Simulation summary

Task: estimate the RPBE-D3//r2SCAN+rVV10 result for AlCl3 adsorbate on monoclinic ZrO2(001) bearing 7.5 bridging F per nm² from fluorination (coverage 0.93 per nm², intact) (remark: not checked against measurements; counts from the monomer, though the vapour can be largely dimers).
Answer: E_slab+ads − E_slab − E_ads,free -1.66 eV

Task: estimate the r2SCAN+rVV10 result for 1,3-diisopropyltriazene adsorbed on hydroxylated α-Al2O3(0001), with 15.3 bridging OH per nm² (coverage 0.73 per nm², intact) (remark: not checked against measurements).
Answer: E_slab+ads − E_slab − E_ads,free -1.11 eV

Q: What does r2SCAN+rVV10 give for 1,3-dimethylimidazol-2-ylidene adsorbed on Si(100)-(2×1), with one OH and one H on each dimer, and every OH on the same side of the row (coverage 0.85 per nm², intact) (remark: not checked against measurements; at best metastable, as a reacted form is lower in r2SCAN+rVV10)?
A: The E_slab+ads − E_slab − E_ads,free is -1.00 eV.

Q: What does r2SCAN+rVV10 give for HNMe2 adsorbed on hydroxylated wurtzite ZnO(0001), with 5.6 bridging OH per nm² (coverage 0.92 per nm², intact) (remark: not checked against measurements; the slab has an unscreened polarization field; a bond of the surface opens)?
A: The E_slab+ads − E_slab − E_ads,free is -1.13 eV.

Task: estimate the RPBE//rev-vdW-DF2 result for the NO adsorbate on the Al/Ni-terminated NiAl(110) facet (remark: the same calculation in rev-vdW-DF2 missed its lab check).
Answer: chemisorption or physisorption energy (negative if bound) -1.06 eV and reaction energy to form it from the gases NH3, H2O and H2 3.04 eV

Q: What does rev-vdW-DF2//r2SCAN+rVV10 give for atomic H adsorbed on α-quartz SiO2(0001) with 9.7 F per nm² (coverage 0.70 per nm²) (remark: not checked against measurements)?
A: The E_slab+ads − E_slab − E_ads,free is -0.06 eV and the E_ad referenced to 0.5 H2 is 2.37 eV.

Q: What does r2SCAN+rVV10 give for CF4 adsorbed on an amorphous Si3N4 surface carrying 4.3 NH2 and 4.3 NH groups per nm² (coverage 0.86 per nm², intact) (remark: not checked against measurements; one small patch, and a learned potential made the glass; the surface is metastable, as it has a lower form)?
A: The E_slab+ads − E_slab − E_ads,free is -0.31 eV.

Q: What does r2SCAN+rVV10 give for PH3 adsorbed on bare bixbyite-structured Y2O3(111) (coverage 0.52 per nm², intact) (remark: not checked against measurements)?
A: The E_slab+ads − E_slab − E_ads,free is -0.65 eV.

Q: What does r2SCAN+rVV10 give for NO adsorbed on Ru(0001), with a quarter layer of O in hcp hollows (2×2) (coverage 0.99 per nm², intact) (remark: not checked against measurements)?
A: The E_slab+ads − E_slab − E_ads,free is -2.72 eV.

Q: What does HSE06-D3//r2SCAN+rVV10 give for EtSH adsorbed on fluorinated monoclinic HfO2(001), with 7.6 bridging F per nm² (coverage 0.95 per nm², intact) (remark: not checked against measurements; one of several forms of this termination; the surface is metastable, as it has a lower form)?
A: The E_slab+ads − E_slab − E_ads,free is -1.25 eV.

Q: What does RPBE//rev-vdW-DF2 give for IrI3 adsorbed on Ir(111) (remark: the same calculation in rev-vdW-DF2 missed its lab check)?
A: The chemisorption or physisorption energy (negative if bound) is -4.01 eV and the formation energy with Ir(s), HI(g) and H2(g) as reference states is -2.48 eV.

Q: What does RPBE give for MeNH2 adsorbed on bare Mo(110) (coverage 0.89 per nm², intact) (remark: the same calculation in r2SCAN+rVV10 missed its lab check)?
A: The E_slab+ads − E_slab − E_ads,free is -0.68 eV.